{"compound": "In2PSb", "space_group": "No. 6", "system": "Cd replacing In (site 4 of 6), 1 in 12", "method": "r2SCAN", "a-axis length [Å]": 6.323, "cell length b [Å]": 4.296, "unit-cell parameter c [Å]": 13.25, "⟨dNN⟩ (dopant site, 4-fold coordination) [Å]": 2.702, "relative change in volume per atom [%]": -0.506}
{"compound": "Ba2N2At", "space_group": "C2/c", "method": "r²SCAN+SOC", "remark": "doubtful: it includes the strain energy of another functional's geometry", "formation energy from the elements [eV per atom]": -1.1}
{"compound": "MnBi2GeS6", "space_group": "No. 146", "system": "neutral Mn antisite on the Bi site (site 2 of 2), 30-atom cell, from the pure elements", "method": "r2SCAN", "remark": "not the ground state; doubtful: the cells may differ in a second way, such as a distortion that only some of them made, so their differences needn't come from the stated change", "E_form [eV]": -0.9}
{"compound": "rock-salt indium monoarsenide (110)", "space_group": "No. 225", "system": "16.0 Å film", "method": "r²SCAN+SOC", "calculated E_gap [eV]": 0.0, "expt.": "bulk InAs (zincblende, F-43m): band gap 0.35 eV (300 K)"}
{"compound": "Nb4GeC2Sb", "space_group": "No. 187", "method": "PET-OMAD-S (machine-learned potential)", "incompressibility [GPa]": 176}
{"compound": "TaRu2Ge (100)", "space_group": "No. 139", "system": "8.3 Å film", "method": "r2SCAN", "mean NN distance [Å]": 2.613, "film thickness t from the outermost nuclear positions [Å]": 6.562, "closest atom–atom distance [Å]": 2.579}
{"compound": "Y6Bi5Te", "space_group": "C2/m", "system": "(010) surface, 19.8 Å film", "method": "PBEsol", "electronic density of states near the Fermi level (within about 0.2 eV) [states/eV per atom]": 0.352}
{"compound": "InAlBSb3", "space_group": "No. 44", "method": "optB88-vdW", "electronic density of states near the Fermi level (within about 0.4 eV) [states/eV per atom]": 0.111}
{"compound": "V4Rh4Co (001)", "space_group": "No. 139", "system": "3.6 Å film", "method": "r²SCAN+rVV10", "surface energy γ [J/m2]": 3.0}
{"compound": "MgCdCu2O4", "space_group": "No. 65", "method": "SevenNet-0 (machine-learned potential)", "remark": "doubtful: the cell and its end members may not have kept one structure", "mixing energy relative to MgCd3O4 and MgCu3O4 in the Cmmm structure [meV per atom]": 41.96}
{"compound": "LaPtGeSi", "space_group": "No. 11", "system": "Al replacing Ge, 1 in 8", "method": "r2SCAN", "substitution energy E_sub [eV]": 0.2}
{"compound": "Ag2WSe4", "system": "Ta substituting for W in a sheet, 1 in 4", "method": "BEEF-vdW", "remark": "doubtful", "net spin magnetization integrated over the cell [Bohr magnetons]": 0.500, "largest local spin magnetic moment μ_spin [Bohr magnetons]": 0.052}
{"compound": "Si2Sb2Te3S3", "space_group": "No. 1", "method": "rev-vdW-DF2", "calculated E_gap [eV]": 0.6}
{"compound": "double perovskite Ca2CoWO6", "system": "neutral vacancy on the Co sublattice, 40-atom cell, from the pure elements", "method": "PBEsol", "remark": "doubtful", "E_form [eV]": 1.1}
{"compound": "palladium(II) selenite", "space_group": "No. 12", "system": "two-dimensional structure, 2 layers", "method": "HSE06", "electron effective mass m* [mₑ]": 0.88}
{"compound": "TlAsS2", "space_group": "P-1", "system": "sheet, 2 layers", "method": "HSE12", "valence band maximum below the vacuum level [eV]": 5.4}
{"compound": "Fe6BGe2", "space_group": "No. 189", "system": "Pb replacing Ge, 1 in 6", "method": "MACE-MPA-0 (machine-learned potential)", "substitution energy E_sub [eV]": 2.4}
{"compound": "K2NaGaH6", "space_group": "No. 225", "method": "BLYP", "calculated E_gap [eV]": 1.1}
{"compound": "Y2Pt4InGe3", "space_group": "No. 21", "system": "Ga replacing Ge (8-fold site), 1 in 9", "method": "PBEsol", "substitution energy E_sub [eV]": -0.2}
{"compound": "Ta5Ti3C8", "space_group": "No. 21", "system": "neutral vacancy on the C sublattice (site 3 of 3), 32-atom cell, from the pure elements", "method": "HSE06", "remark": "doubtful: it includes the strain energy of another functional's geometry", "E_form [eV]": 0.7}
{"compound": "Pd2TeSe6 (11-20)", "space_group": "No. 162", "system": "13.4 Å film", "method": "PBEsol", "electronic density of states near the Fermi level (within about 0.2 eV) [states/eV per atom]": 0.268}
{"compound": "Sc2SiS", "space_group": "No. 63", "system": "neutral Si interstitial, 32-atom cell", "method": "PBEsol", "electronic density of states near the Fermi level (within about 0.4 eV) [states/eV per atom]": 0.501}
{"compound": "Rb6Ag6SbSe17", "space_group": "No. 5", "method": "r2SCAN", "a-axis length [Å]": 15.41, "cell length b [Å]": 12.22, "unit-cell parameter c [Å]": 11.59}
{"compound": "Rh3Ga", "space_group": "Pm-3m", "method": "HSE12s", "electronic density of states near the Fermi level (within about 0.2 eV) [states/eV per atom]": 0.597, "average vF [10⁵ m/s]": 5.074}